We ran r2SCAN+rVV10 on C18H12Br4 (space group P-1) and found that its reciprocal of the direction-averaged inverse hole effective mass is 0.517 m₀.
When NbPd3Zn2 (space group P4/mmm) is calculated with DFT (LDA) (remark: doubtful: it includes the strain energy of another functional's geometry), the formation enthalpy is -0.50 eV/atom.